## Ga3AlP4 (space group P-43m), As on Al's site, an ordered alloy
r2SCAN meta-GGA results
As–P nearest-neighbour bond length for charge -1: 2.39 Å
distance of the As atom from the lattice site, charge -1: 0.97 Å